Task: estimate the r2SCAN with semicore states result for a Zn atom (bonded to 4 O at 1.91 to 1.97 Å) in amorphous InZnO_x (In/Zn = 1/1) (non-defective cell, melt-quench realization 4) (remark: such values missed their lab check; a learned potential made the glass).
Answer: ⁶⁷Zn C_Q 24.6 MHz

Q: What does r2SCAN+rVV10//rev-vdW-DF2 give for AlHCl2 adsorbed on Rh(111) (remark: the same calculation in rev-vdW-DF2 missed its lab check on binding energies; the slab's lower magnetic state isn't used)?
A: The Gibbs adsorption energy within the harmonic approximation at 200 °C and 10 Pa is -2.07 eV, the Gibbs adsorption energy within the harmonic approximation at 300 °C and 10 Pa is -1.82 eV and the Gibbs adsorption energy within the harmonic approximation at 400 °C and 10 Pa is -1.57 eV.

Q: What does a collision-limit estimate on ωB97M-V//PBE0-D3(BJ) with Lindemann falloff give for the gas-phase reaction Mo(CO)6 → Mo(CO)5 + CO (remark: not checked against measurements)?
A: The log10(k_max / s⁻¹) at 300 °C in 100 Pa N₂, with k_max an upper bound on the rate constant is 4.4.

Task: estimate the HSE06 (partly with r2SCAN force constants) + T-matrix and Boltzmann transport result for interstitial H in monoclinic ZrO2 [P21/c] (charge +1, no free-carrier scattering, averaged over directions) (remark: the same calculation in r2SCAN missed its lab check on dopants that give free carriers; the defect's scattering is probably a little low; the host's anharmonic force constants fit less well than usual).
Answer: lattice thermal conductivity at 300 K for a defect concentration of 1 × 10¹⁷ cm⁻³ 11.1 W/(m·K), lattice thermal conductivity κ_L (300 K, 1e18 defects/cm³) 11.1 W/(m·K), lattice thermal conductivity at 300 K for a defect concentration of 1 × 10¹⁹ cm⁻³ 11.1 W/(m·K), κ_L at 300 K with 1 × 10²⁰ defects/cm³ 10.7 W/(m·K) and lattice thermal conductivity at 300 K for a defect concentration of 1 × 10²¹ cm⁻³ 8.82 W/(m·K)

Task: estimate the RPBE//rev-vdW-DF2 result for CHNH₂* → NH₂* + CH* on Al/Ni-terminated NiAl(110) (remark: not checked against measurements).
Answer: energy change of the surface reaction, each species adsorbed on its own -0.43 eV

Q: What does r2SCAN + Boltzmann transport with a constant mean free path give for inverse perovskite AlSc₃C (geometry optimized at the r²SCAN level) (remark: not checked against measurements; its Fermi surface is small, so slight doping could change this greatly)?
A: The transverse orbital magnetoresistance ratio averaged over three axes for field times mean free path of 100 T nm is 4.7 %, the transverse orbital magnetoresistance ratio averaged over three axes for field times mean free path of 1000 T nm is 160 %, the orbital contribution to the longitudinal magnetoresistance at Bλ = 100 T nm, averaged over x, y and z is 1.0 % and the orbital contribution to the longitudinal magnetoresistance at Bλ = 1000 T nm, averaged over x, y and z is 10 %.

Task: estimate the r2SCAN-D4//PBE0-D3(BJ) result for the gas-phase reaction Ge(OiPr)4 + H2S → Ge(OiPr)3(SH) + iPrOH (remark: not checked against measurements).
Answer: reaction enthalpy ΔH_r at T = 298 K -1.4 kJ mol⁻¹

Q: What does ωB97M-V//ωB97X-D3(BJ) give for gaseous GeMe3(OCH2CF3) (name: trimethyl(2,2,2-trifluoroethoxy)germane) (remark: not checked against measurements; the ion is at best metastable)?
A: The vertical detachment energy of the anion is 1.42 eV.

Task: estimate the RPBE result for off-center substitutional F at the Ni site in NiSi₂ [Fm3̄m] (remark: not checked against measurements; the real crystal may never be dilute in its defects).
Answer: defect formation energy relative to the lowest-energy F site at the Ni-rich limit where a native defect becomes spontaneous 1.35 eV, defect formation energy relative to the lowest-energy F site at the Si-rich limit where a native defect becomes spontaneous 0.00 eV and relative formation energy of F (most stable site = 0) at chemical potentials midway between the two limits 0.36 eV

Q: What does LAK on r2SCAN geometries give for an O atom (bonded to 2 In and 2 Ga at 1.92 to 2.42 Å) in amorphous mixed oxide of indium, gallium and zinc in the atomic proportions 1:2:1 (non-defective cell, melt-quench realization 4) (remark: such values missed their lab check; a learned potential made the glass)?
A: The electric quadrupole coupling constant C_Q of the O-17 nucleus is -2.71 MHz.

Task: estimate the harmonic transition-state theory on r2SCAN+rVV10//rev-vdW-DF2 result for the surface reaction CH₂C* + O* ⟶ CHC* + OH* on the Mo(321) slab (remark: the same calculation in rev-vdW-DF2 missed its lab check on barriers).
Answer: lg(k_f/s⁻¹) at 200 °C, site-normalised, unit coverages 0.2, lg(k_f/s⁻¹) at 300 °C, site-normalised, unit coverages 2.5, lg(k_f/s⁻¹) at 400 °C, site-normalised, unit coverages 4.2 and log10 of the site-normalized backward rate constant in s⁻¹ at unit coverages, 300 °C 2.5

Task: estimate the ωB97M-V/SMD//B3LYP-D4 with 12 explicit outer waters result for the aqueous equilibrium [MoO2(HPO4)(OH)(H2O)2]⁻ ⇌ [MoO2(PO4)(OH)(H2O)]²⁻ + H2O + H⁺ (ligand, in any protonation state: phosphate) (remark: this method missed its lab check; the method's mean absolute error on like measurements is 1.6 log units).
Answer: dissociation constant (pKa, 25 °C) 5.7 and standard Gibbs free energy of reaction at 25 °C 32.3 kJ mol⁻¹

Task: estimate the r2SCAN+rVV10//rev-vdW-DF2 result for CH₂CCH₂ adspecies on the Al termination of CuAl₂(001) (theta phase) (remark: the same calculation in rev-vdW-DF2 missed its lab check on binding energies).
Answer: Gibbs adsorption energy within the harmonic approximation at 200 °C and 10 Pa -1.09 eV, Gibbs adsorption energy within the harmonic approximation at 300 °C and 10 Pa -0.81 eV and Gibbs adsorption energy within the harmonic approximation at 400 °C and 10 Pa -0.54 eV

Task: estimate the RPBE//rev-vdW-DF2 result for the elementary step SiF(CH₃)₃* + * → Si(CH₃)₃* + F* on Ir(111) (remark: not checked against measurements).
Answer: energy change of the surface reaction, each species adsorbed on its own 1.05 eV

Task: estimate the ωB97M-V//ωB97X-D3(BJ) result for loss of Cl⁺ from gas-phase RuCl₃⁺ leaving neutral RuCl₂ (remark: not checked against measurements).
Answer: E_diss at 0 K 5.58 eV

Task: estimate the r2SCAN on HSE06 geometries result for Ge on Si's site next to interstitial O in α-quartz SiO2 [P3221] (charge -1, spin 1/2, about C1 symmetry).
Answer: total spin population on the Ge atoms -0.02 electrons, total spin population on the O atoms 1.03 electrons and total spin population on the Si atoms -0.01 electrons